Compound; Symmetry; Functional; Calculated band gap [eV]
CaScAu; P-62m; HSE06; 0.00